Compound  Symmetry  Functional  Result
Ti2CoZn2  I4/mmm  r2SCAN meta-GGA  real permittivity ε′ at 633 nm 3.4; absorptive part ε2 of the complex permittivity for 633 nm light 23
silver gallium oxide  I-42d  r2SCAN meta-GGA  E_hull 88 meV per atom; cohesive energy 4.18 eV per atom; mass density 6.43 g cm⁻³
Sr2InTeSe5  Cmc21  r2SCAN+rVV10  EFG Vzz (In) -2.39 ×10²¹ V/m²; asymmetry parameter η of the In EFG tensor 0.52; magnitude of the In quadrupole coupling constant 44.6 MHz; highest-frequency In NQR line 7.28 MHz; EFG Vzz (Te) -56.0 ×10²¹ V/m²; asymmetry parameter η of the Te EFG tensor 0.06
dichromium phosphide  P-62m  r2SCAN meta-GGA  average Bader volume per Cr atom 10.9 Å^3; average Bader volume per P atom 17.7 Å^3
TlBiCuCl6  C2  HSE06 hybrid DFT  computed lowest direct bandgap 2.23 eV; computed Eg (with SOC) 2.16 eV
C10H10O12Zn2  P2_1/c  r2SCAN+rVV10  E_hull 109 meV per atom; cohesive energy 4.96 eV per atom; mass density 2.24 g cm⁻³
Ba2BiZnO6  Fm-3m  r2SCAN meta-GGA  wavelength of the reflectance dip 660 nm; minimum reflectance of the dip 8 %
Ba2Nb3WO12  R-3m  r2SCAN+U shifted to the HSE06 gap  refractive index at 589 nm (E ⊥ c) 2.37; refractive index n in the crystallographic c direction at λ = 589 nm 2.45
hafnium disilicide  P6_222  r2SCAN meta-GGA  average Bader volume per Hf atom 13.4 Å^3; average Bader volume per Si atom 17.3 Å^3
CuMg9O10  C2/m  HSE06 hybrid DFT  computed Eg 3.16 eV
LiSnF5  C2/c  r2SCAN meta-GGA  occupation n_5s per Sn atom 0.5; band center ε_5s − E_VBM of occupied Sn states -5.45 eV; occupation n_5p per Sn atom 0.7; band center ε_5p − E_VBM of occupied Sn states -2.90 eV; occupation n_2p per F atom 5.6; band center ε_2p − E_VBM of occupied F states -1.32 eV
Sr2MgBi2  Cmc2_1  r2SCAN+rVV10  electron effective mass for density of states calculations 0.31 m₀; Nc at room temperature 4.3e+18 per cm³; spacing of the two lowest CBs 0.46 eV; hole mass 0.55 m₀; hole DOS mass mdh 0.83 m₀; valence band effective density of states Nv at room temperature 1.9e+19 per cm³